Computed values

r2SCAN run on ScCoAl2 (Cmcm) finished: elastic constant (C11) = 182 GPa, elastic constant (C12) = 74.9 GPa, elastic constant (C13) = 104 GPa, elastic constant (C22) = 165 GPa, elastic constant (C23) = 77.4 GPa, elastic constant (C33) = 169 GPa
r2SCAN run on Mg5Al2Sn (I4/mcm) finished: mean Bader basin volume (Mg) = 8.7 Å³, mean Bader basin volume (Al) = 39.4 Å³, mean Bader basin volume (Sn) = 53.8 Å³
r2SCAN run on PtCuGa (C2/m) finished: electrons per atom (filled shells, Pt 5d) = 9.1, band centre from the Fermi level (filled shells, Pt 5d) = -3.74 eV, electrons per atom (filled shells, Cu 3d) = 9.7, band centre from the Fermi level (filled shells, Cu 3d) = -3.04 eV, electrons per atom (filled shells, Ga 4s) = 1.2, band centre from the Fermi level (filled shells, Ga 4s) = -7.45 eV
r²SCAN+U run on NiRhTaO6 (P4_2nm) finished: distance to the next valence band of its spin = 0.03 eV
r²SCAN+rVV10 run on CsNaZn2Br6 (C2/c) finished: field gradient Vzz (Cs) = 2.67 ×10²¹ V/m², field gradient's asymmetry (Cs) = 0.49, quadrupole coupling size (Cs) = 0.222 MHz, highest NQR line (Cs) = 0.046 MHz, field gradient Vzz (Na) = -0.42 ×10²¹ V/m², field gradient's asymmetry (Na) = 0.62
r2SCAN run on SrMgF4 (strontium magnesium tetrafluoride) (I4_1/a) finished: mean Bader charge (Sr) = 1.73 e, mean Bader charge (Mg) = 1.79 e, mean Bader charge (F) = -0.88 e
r2SCAN run on Ba2SrCaCu (P4/mmm) finished: colour CIELAB (L*) = 82, colour CIELAB (a*) = 0.00, colour CIELAB (b*) = 16, colour CIELAB (C*) = 16
r2SCAN run on Na6Hf2O7 (P-1) finished: gap slope with pressure = 36.4 meV/GPa, computed gap slope with log volume = -3.07 eV, computed least direct gap slope with log volume = -2.62 eV, hydrostatic bulk modulus = 84.2 GPa
r2SCAN run on NaGdGe2O6 (C2/c) finished: hole mass (at 15° from a) = 8.2 m_e, hole mass (along b) = 10 m_e, hole mass (at 15° from the normal to the ab plane) = 26 m_e
HSE06 run on huntite-type dysprosium aluminoborate (remark: 4f levels left out) finished: computed band gap = 7.48 eV
r2SCAN run on Ca3Al3TaSi2O14 (P321) finished: distance to the next valence band = 0.00 eV
r2SCAN run on Sr5In5Sn (P-6m2) finished: electrons per atom (filled shells, In 5s) = 1.2, band centre from the Fermi level (filled shells, In 5s) = -5.38 eV, electrons per atom (filled shells, In 5p) = 2.6, band centre from the Fermi level (filled shells, In 5p) = -2.30 eV, electrons per atom (filled shells, Sn 5s) = 1.7, band centre from the Fermi level (filled shells, Sn 5s) = -6.63 eV
r2SCAN run on BaCu2Se2 (P-3m1) finished: mean electron effective mass = 0.17 m_e
r²SCAN+rVV10 run on K2SnS3 (P-1) finished: hole mass (at 8° from a) = 1.3 m_e, hole mass (at 8° from the normal to the ab plane) = 9.4 m_e, hole mass (at 11° from the normal to the ac plane) = 34 m_e
r²SCAN+U run on LiPuCl5 (C2/c) finished: mean Bader charge (Li) = 0.91 e, mean Bader charge (Pu) = 2.31 e, mean Bader charge (Cl) = -0.64 e
r²SCAN+rVV10 run on MgCdSeS (R3m) finished: electron mass (in the ab plane) = 0.18 m_e, electron mass (along c) = 0.20 m_e